With DFT-HSE06, we obtain for the (11-20) face of GeSi<sub>3</sub> in P3m1, #156 (7.7-Å-thick slab passivated with hydrogen) an electron affinity χ of 2.88 eV.

Calculations on a neutral Pb-site vacancy in a sheet of Sn<sub>3</sub>PbO<sub>4</sub> (32-atom supercell) with HSE06@PBE (remark: doubtful) yield an electron affinity χ of 4.23 eV.

Calculations on the (11-20) face of BaCd<sub>2</sub>CTe in P3m1, #156 (film 4.4 angstroms in thickness) with DFT-r2SCAN yield an electron affinity χ of 2.61 eV.

Calculations on a 2D form of In<sub>2</sub>SeS in C2/m, #12 (2L) with PBE+D3(BJ) yield an electron affinity χ of 3.97 eV.